BEEF-vdW predicts that monoclinic Bi₂Pd₈PtNi (space group C2/m) has an average DOS within approximately ±0.4 eV of the Fermi level of 0.947 states/eV per atom and an E_mix (ref. PtPd₄Bi and NiPd₄Bi, both C2/m) of -0.632 meV atom⁻¹.
r2SCAN+D3(BJ)-ATM predicts that monoclinic CuRhTi (space group C2/c) (+1.5% biaxial strain in the (010) plane) has a V/N of 14 A^3/atom.
DFT-LDA gives orthorhombic ordered Mg₀.₇₅Hg₀.₂₅S (space group Cmmm) a formation energy per atom of -1.1 eV atom⁻¹.
hybrid DFT (HSE06) gives HgAg2SiS4 (space group I-42m) a theoretical E_g (direct) of 1.705 eV.
r2SCAN+D3(BJ) predicts that monoclinic AuNO₂F₆ (space group P2/m) (at 1.5 GPa) has a unit-cell parameter a of 4.647 Å, a unit-cell edge length b of 5.466 Å, a unit cell dimension c of 4.783 Å, a calculated density of 4.885 g/cc, a mean nearest-neighbour (NN) spacing of 1.668 Å and a smallest first-neighbour distance of gold of 1.904 Å.
hybrid DFT (HSE06) gives cubic ScLuLa₆O₂ (space group Fm3̄m) (-0.5% biaxial strain in the (001) plane) a lowest optical-branch frequency at the BZ center (negative for an imaginary mode) of 46.13 1/cm.
DFT (r2SCAN) predicts that orthorhombic PbAsO₂I (space group Cmcm) (remark: doubtful) has a harmonic average of the effective mass of holes over crystal directions of 0.721 m_0.
GFN1-xTB (tight binding) gives monoclinic ordered W₀.₅Mo₀.₅S₂ (space group Cm) (remark: doubtful: it relaxed to a cell whose proportions differ from the given one's by over 8%) a Γ-point frequency of the computational cell's topmost phonon branch of 429.9 1/cm.
TASK gives hexagonal TiS (titanium monosulfide) (space group P6̄2m) an average DOS within approximately ±0.2 eV of the Fermi level of 0.573 states/eV per atom.
DFT (PBEsol) gives orthorhombic Ag₂GeSSe₂ (space group Imm2) a formation energy per atom of -0.1 eV atom⁻¹.
DFT (PBEsol) predicts that cubic Y₃SiC (space group Pm3̄m) (on the lattice of Sc3SiC) has a mean nearest-neighbour (NN) spacing of 2.372 Å and an average distance from the Y site to its 2 nearest neighbors of 2.190 Å.
DFT (PBEsol) gives orthorhombic Al₂GaP₃ (space group Imm2) (-1% uniaxial strain along [100]) a static dielectric constant of 11.